{"formula": "hexagonal MoTe2", "case": "Cd replacing Mo", "xc": "r2SCAN+rVV10", "remark": "this charge state isn't settled", "Bader charge on Cd for defect charge state q = +1 [e]": 0.47, "Bader charge on Cd for defect charge state q = 0 [e]": 0.52, "Bader charge on Cd for defect charge state q = -1 [e]": 0.54, "Bader charge on Cd for defect charge state q = -2 [e]": 0.58, "Bader charge on Cd for defect charge state q = -3 [e]": 0.58}
{"formula": "ordered In0.25Al0.75P", "sg": "P-43m, cubic", "case": "Cd replacing Al, chemically ordered alloy", "xc": "DFT (r2SCAN)", "Bader charge on Cd for defect charge state q = -1 [e]": 0.61}
{"formula": "ordered Mg0.25Zn0.75Se", "sg": "P-43m, cubic", "case": "Cd replacing Mg, chemically ordered alloy", "xc": "DFT (r2SCAN)", "Bader charge on Cd for defect charge state q = 0 [e]": 0.80}